{"compound": "Al3NiHf2", "space_group": "R-3m, No. 166", "method": "MACE-MPA-0 (machine-learned potential)", "arithmetic mean of the Voigt and Reuss shear moduli [GPa]": 81.79, "Hill Young's modulus EH [GPa]": 202.7, "c11 [GPa]": 244.8, "c12 [GPa]": 74.88, "c13 [GPa]": 76.40, "c33 [GPa]": 220.2}
{"compound": "Pt5Fe", "space_group": "Cmmm, No. 65", "method": "RPA@PBEsol", "remark": "doubtful: it includes the strain energy of another functional's geometry", "ΔHf [eV per atom]": -0.19}
{"compound": "Al4In2As5Sb", "space_group": "P3m1, No. 156", "system": "(0001) in-plane biaxial strain of +0.5%", "method": "r2SCAN0", "theoretical minimum direct band gap [eV]": 2.082}
{"compound": "SrBa2Cl6", "space_group": "P-62m, No. 189", "method": "HSE06 hybrid DFT", "ΔHf [eV per atom]": -2.70}
{"compound": "AgZnVO4", "space_group": "I-4", "method": "r2SCAN50", "theoretical band-gap energy [eV]": 7.28}
{"compound": "ScCuBe2Te4", "space_group": "I-42m, No. 121", "system": "fixed Be2CuGaTe4 cell", "method": "HSE06 hybrid DFT", "theoretical band-gap energy [eV]": 1.99}
{"compound": "Cd5Mg2STe6", "space_group": "Cm, No. 8", "method": "r2SCAN meta-GGA", "V/N [Å3/atom]": 33.1}
{"compound": "PdPt6Fe5", "space_group": "Cmmm, No. 65", "method": "PBEsol+DMFT", "theoretical band-gap energy [eV]": 0.00}
{"compound": "Ni2PdCuIn8", "space_group": "P422", "method": "r2SCAN meta-GGA", "K0 [GPa]": 85}
{"compound": "Sc2HfPd", "space_group": "P4/mmm", "method": "MS0", "V/N [Å3/atom]": 20.4}
{"compound": "Pd8SbP2", "space_group": "C2/m, No. 12", "method": "DFT-LDA", "remark": "doubtful: it includes the strain energy of another functional's geometry", "ΔHf [eV per atom]": -0.48}
{"compound": "AlLu2TaO7", "space_group": "Cmcm", "method": "r2SCAN meta-GGA", "theoretical minimum direct band gap [eV]": 2.365}